Calculated properties

Q: What does r2SCAN give for an O atom (bonded to 1 Ga and 3 Zn; 2.90 Å from the defect) at interstitial H (charge -1; as a hydroxyl; nearest metals Zn at 2.5 Å, Zn at 2.6 Å, In at 2.7 Å, In at 2.8 Å and Zn at 2.9 Å) in amorphous In-Ga-Zn oxide (In:Ga:Zn = 1:1:4) (remark: such values missed their lab check; a learned potential made the glass; it may ionize in a larger cell; metals trap two of the electrons, and in HSE06 such forms are almost never as stable as charge +1)?
A: The ¹⁷O quadrupolar coupling constant C_Q is 2.51 MHz and the EFG asymmetry parameter η is 0.43.

Q: What does one-shot HSE06 on r2SCAN+rVV10 orbitals and geometries give for an unsupported 6-cation-layer (001) slab cleaved from ferroelectric o-ZrO₂ (Pca21) (polar c axis, +1.5% in-plane biaxial strain, unpassivated, face labels refer to the polarization before relaxation) (remark: not checked against measurements; the film left that phase as it relaxed, and what it became depends on the search; the k-mesh can miss a band edge)?
A: The IP of the P+ surface is 8.32 eV, the ionization potential of the negatively polarized surface is 8.33 eV, the EA of the positively polarized surface is 3.16 eV, the EA of the negatively polarized surface is 3.17 eV and the calculated bandgap energy (counting any surface states) is 5.2 eV.

Task: estimate the rev-vdW-DF2 on r2SCAN+rVV10 geometries result for the reaction Al-O + HCl → Al-Cl + H-O of one molecule with one Al-O bond in a-Al₂O₃ (lowest-lying among such bonds considered) (remark: the same calculation in r2SCAN+rVV10 missed its lab check on reaction energies; a learned potential made the glass; the search is unsure in glasses with a metal; the attacked bond doesn't fully break).
Answer: reaction energy ΔE referenced to the isolated molecule and the bare glass, negative if favorable -0.31 eV

Task: estimate the harmonic transition-state theory on rev-vdW-DF2 result for *BH₂F → *BHF + *H over Rh(211) (remark: this method missed its lab check on barriers; further bonds break past the saddle).
Answer: decadic logarithm of the forward rate coefficient in s⁻¹ at 200 °C 8.6, decadic logarithm of the forward rate coefficient in s⁻¹ at 300 °C 9.6, decadic logarithm of the forward rate coefficient in s⁻¹ at 400 °C 10.3 and log10 of the probability of reaction per surface impingement from the gas at 300 °C 0.0

Q: What does binary-encounter-Bethe (BEB) theory on Hartree-Fock orbitals with an ωB97M-V threshold give for gaseous MgCl(NEt2) (name: chloro(diethylamido)magnesium) (remark: not checked against measurements)?
A: The total EI cross section (8 eV) is 0.0725 Å², the total EI cross section (10 eV) is 0.527 Å², the total EI cross section (12 eV) is 1.00 Å², the total EI cross section (15 eV) is 2.91 Å², the total EI cross section (20 eV) is 7.08 Å² and the total EI cross section (30 eV) is 13.0 Å².

Q: What does harmonic transition-state theory on optB88-vdW//rev-vdW-DF2 give for the dissociation of adsorbed SiCl into adsorbed Cl and adsorbed Si on the Si-terminated CoSi₂(111) surface (remark: the same calculation in rev-vdW-DF2 missed its lab check on barriers)?
A: The decadic logarithm of the forward rate coefficient in s⁻¹ at 200 °C is 7.6, the decadic logarithm of the forward rate coefficient in s⁻¹ at 300 °C is 8.6, the decadic logarithm of the forward rate coefficient in s⁻¹ at 400 °C is 9.2 and the log₁₀(k_−1/s⁻¹), reverse step, per site with θ = 1 for each reacting adsorbate, T = 300 °C is 10.4.

Q: What does RPBE//r2SCAN+rVV10 give for the reaction Hf* + F* + Hacac(g) → Hf(acac)* + HF(g) at a top Hf atom (originally bonded to 6 F) on HfF₄(100) slab (lateral cell area of 1.52 nm²) (remark: not checked against measurements)?
A: The reaction energy of ligand uptake is -0.09 eV.

Task: estimate the HSE06 + one-dimensional multiphonon theory result for the point defect Mo_In in bixbyite indium sesquioxide (Ia3̄) (indium site having 6 oxygen neighbours, mean distance 2.19 Å, excess of spin-up over spin-down worth 0 μB at charge +3 and 1 μB at charge +2) (remark: from an extrapolated curve; other routes probably dominate; such values missed their lab check badly, and real capture can be far faster).
Answer: direct NMP electron capture cross section, 300 K, charge state +3 3.4e-15 cm², direct NMP electron capture cross section, 150 K, charge state +3 7.4e-15 cm², direct NMP electron capture cross section, 450 K, charge state +3 2e-15 cm², electron trapping coefficient at 300 K via direct multiphonon emission, trap charge state +3 prior to capture 8.5e-08 cm³/s and Ea of the electron capture cross section around 300 K, defect initially in charge state +3 -0.03 eV